TiMn₄Fe₃O₁₂ (space group Im-3) / PBE+U / largest spin moment on one atom: 3.710 μB
Ti₃SiO₈ (space group C2/m), on the lattice of Ge3SiO8 / r²SCAN / calculated smallest direct gap: 2.030 eV
Zr₂Mo₅CrN₈ (space group P2/m), +3.6% biaxial strain in the (001) plane / PBEsol / longest distance from Zr to its first shell of neighbours: 2.296 Å / strain normal to the (001) plane: -1.798 %
CoTe (cobalt(II) telluride) (space group P6₃/mmc) / PBE / density of states within about 0.2 eV of the Fermi level: 0.859 states/eV per atom / mean Fermi velocity: 3.481 10⁵ m/s
V2Pb2O6F (space group P1) / r²SCAN / largest spin moment on one atom: 0.990 μB
Zr2Ga3Al3 (space group I-4m2) / PBE (remark: doubtful: it includes the strain energy of another functional's geometry) / energy of formation: -0.48 eV/atom
Ta₃NbO₁₀ (space group Pm), at 20 GPa / PBE / mean electron mass: 0.52 m_e
Ba₃CdF₈ (space group Pm-3m) / PET-MAD-S 1.6 (machine-learned potential) (remark: without LO-TO splitting) / top optical phonon: 340 cm-1
Ti₂Nb₃CrN₆ (space group P3m1) / rev-vdW-DF2 / net moment: 0.17 μB/atom
HgCd₃S₄ (space group Cm) / PBE / mean electron mass: 0.08 m_e
K3Cl2Br (space group P-3m1), +2% biaxial strain in the (0001) plane / PBE0 / calculated smallest direct gap: 6.738 eV
B20 iron monosilicide / PBEsol / volume: 10.8 Å³/atom
In₅GaP₂Sb₄ (space group Cm), +1% biaxial strain in the (001) plane / PBE / longest distance from In to its first shell of neighbours: 2.913 Å / strain normal to the (001) plane: -0.622 %
TaSTe (space group R3m) / PBE+D3(BJ) / volume: 21.9 Å³/atom
hcp silver (space group P6₃/mmc), +0.75% biaxial strain in the (11-20) plane / SevenNet-0 (machine-learned potential) / energy relative to the unstrained cell: 0.564 meV/atom / mean in-plane stress, positive in tension: 0.669 GPa
LaLuSe₃ (space group P2₁/m) / PBEsol+D3(BJ) (remark: doubtful: it relaxed to a cell whose proportions differ from the given one's by over 8%) / energy of formation: -1.88 eV/atom